crystal; space group; case; functional; remark; result
AlSb; F-43m; calcium substituting for aluminum (Ca_Al); DD-RSH-CAM; "a charge may not be stable; this method missed its lab check"; highest stable defect charge state 1 e
decomposition of surface-bound CH3CH2I to surface-bound CH3CHI and H on Ru(0001) with 5.9 coadsorbed Cl atoms per nm²; -; cell cross-section 1.02 nm^2; RPBE//rev-vdW-DF2; not checked against measurements; ΔE of reaction with adsorbates at infinite separation 0.92 eV